DFT results

r2SCAN on r2SCAN+rVV10 geometries predicts that an O atom (in C5H2F5O2; bonded to C, and to Al of the surface; accepting an H bond from O) of reacted hexafluoroacetylacetone (enol) (split into C5H2F5O2 (on Al and N) and F (on Al)) on bare AlN(10-10) (coverage 1.08 per nm²) (remark: other products may be lower) has a Bader atomic charge q(O) in the electronic ground state of -1.30 e, a Bader charge on O in the core-hole state, including the charge of the hole of -0.76 e and a core-hole-induced increase in the adsorbate's Bader electron count (overestimates CT) of 0.31.
rev-vdW-DF2 predicts that an ordered monolayer of the alcohol C10H5F17O (R-OH → RO* + ½ H2, R = 1H,1H,2H,2H-perfluorodecyl) on clean tantalum (110) surface (2.61 molecules per square nanometre, with 1 in the computational cell) (remark: not checked against measurements) has a per-molecule reaction energy ΔE_r (from the uncoated surface and gaseous reactant, ΔE_r < 0 favorable) of -2.88 eV, an energy change per unit area on reaction of the gas with the uncoated surface (negative if energy is released) of -7.5 eV/nm² and a φ (uncoated substrate) of 5.06 eV.
rev-vdW-DF2 predicts that the reaction Rh(acac)(cod)* → Rh(cyclo[CH2CH2CHCHCH2CHCHCH])(acac)* + H* on Rh(211) precovered with 5.6 CH3 per nm² (1.78 nm² cell, acac: acetylacetonate, cod: 1,5-cyclooctadiene) (remark: this method missed its lab check on clean surfaces' barriers) has an activation energy from the adsorbed reactant of 1.11 eV and an E_TS − E(gas-phase reactant) of 0.13 eV.
GGA-PBEsol gives H diffusion along the coincidence interface of Cu(111) with Ta-terminated trigonal Ta2N(0001) (matched at 13:9 surface cells, rotated by 13.9°, Ta2N strained by -1.2% and -1.2%) (remark: the same calculation in r2SCAN missed its lab check; an idealized interface) an activation energy for migration of interstitial H along [-101] of 0.51 eV and an activation energy for migration of interstitial H along [1-21] of 0.51 eV.
rev-vdW-DF2 predicts that an ordered monolayer of the phosphonic acid C18H39O3P (R-PO(OH)2 → RPO3H* + ½ H2, R = octadecyl) on bare Co(0001) (3.17 molecules per nm², 1 per cell) (remark: not checked against measurements) has a per-molecule reaction energy ΔE_r (from the uncoated surface and gaseous reactant, ΔE_r < 0 favorable) of -3.11 eV, an energy change per unit area on reaction of the gas with the uncoated surface (negative if energy is released) of -9.9 eV/nm² and a φ (uncoated substrate) of 5.24 eV.
GGA-PBEsol predicts that the band of the bend of OH bonded to Hf (mixed with the torsion of OH bonded to Si; one mode per cell) at the reacting site after the step Hf-O-H* + HfCl4 → Hf-O-HfCl3* + HCl (earlier: HfCl4 binds at O-H and loses Cl as HCl, then H2O replaces the grafted group's Cl with OH, releasing HCl (three times)) on α-cristobalite SiO2(101) surface with 4.9 single silanol groups per nm² (computational cell 1.6 nm² in area) (remark: not checked against measurements; the product may have lower forms; rough, from few k-points) has an IR intensity per cell summed over both in-plane directions of 82 km/mol.
ωB97M(2) with measured sublimation enthalpies and rev-vdW-DF2's formation energy of the solid gives the reaction Ni(iPr-amd)2(g) + 2 SiH2I2(g) → NiSi2(s) + 2 CH3CH(CH3)NCHCH3(g) + 2 CH3CN(g) + C2H2(g) + 2 H2(g) + 4 HI(g) (iPr-amd: N,N'-diisopropylacetamidinate) (remark: the same calculation in ωB97M-V missed its lab check) a ΔH_rxn(298 K) of 5.73 eV.
RPBE predicts that a F–In defect pair (F_{i}–In_{Ge}) in Ge (at the measured lattice, charge 0, C1 but nearly Cs symmetry, local vibrational mode: the highest of 2, mainly a stretch of Ge-F) (remark: the cell may be too small) has a harmonic wavenumber for a supercell of 64 lattice sites with single-k-point sampling of 484 cm⁻¹.